Crystal	Case	Theory	Remark	Bader charge on Mo in the ground state [e]	Bader charge on core-ionised Mo, counting the hole's positive charge [e]
clean Mo(110) surface	surface Mo atom (bonded to 10 Mo, and to F and N of the adsorbate; 0.1 Å above the adsorbate-free surface's top heavy atom) beside reacted NF3 (split into N (on Mo) and 3 × F (on Mo)), surface coverage 0.89 nm⁻²	r2SCAN on r2SCAN+rVV10 geometries	other products may be lower	0.37	-0.04